First-principles data

## BN [F-43m], Zn on B's site, charge +1, spin 1, about C3v symmetry, nucleus: B with 4 N at 1.56 to 1.57 Å, 2.78 Å from the atom with the most spin, mean of 6 alike
PBEsol on HSE06 geometries results
¹¹B Fermi contact term A_iso: -1.27 MHz
axial part b of the boron-11 hyperfine tensor (where A∥ = a + 2b): 0.18 MHz
e²qQ/h for ¹¹B: -0.08 MHz
∫(ρ↑ − ρ↓) dV over the atom's Voronoi cell: -0.001 electrons